Calculated properties

Formula; Symmetry; System; Theory; Result; observed
Sc4RuPd3; P4/mmm; Ir substituting for Ru, 1 in 4; optB88-vdW; electronic density of states near the Fermi level (within about 0.4 eV) 0.583 states/eV per atom; -
MgO4Sn3; C2/m, monoclinic; two-dimensional (2D) nanosheet, 1L; MVS; ionization potential (IP) 5.5 eV; -
Zr5Ru; C2/m; -; rev-vdW-DF2; electronic density of states near the Fermi level (within about 0.4 eV) 1.161 states/eV per atom; -
NbPd; -; (101) slab, approximately 9 Å thick, {111} in cubic notation, with cadmium replacing the outermost niobium; PBEsol; "average nearest-neighbour interatomic distance 2.745 Å; distance between the outermost atomic planes 7.150 Å; distance from a substituted site to the nearest host atom in the film 2.823 Å"; -
CrHf2Rh (110); P4/mmm, tetragonal; film thickness 9.0 Å; r2SCAN; total magnetic moment per atom 0.6 Bohr magnetons per atom; -
chalcopyrite zinc germanium arsenide; I-42d, tetragonal; -; LDA; "elastic modulus C44 50.75 GPa; polycrystalline Poisson's ratio ν (Hill average) 0.264; longitudinal acoustic velocity (polycrystalline average) 4.770 km/s; transverse acoustic velocity v_T in polycrystalline form 2.700 km/s; elastic Debye temperature θ_D 317.1 K"; transverse speed of sound 2.73 km/s, Debye temperature 263 K (from elastic constants)
3R-silver indium oxide; -; Au(In) defect, 1 of 7 replaced; SCAN; "total spin magnetic moment of the cell 2 μ_B; highest spin moment of any atom 0.867 μ_B"; -
N2Si (001); Pa-3, cubic; film thickness 4.4 Å; TASK; theoretical direct band gap 4.403 eV; -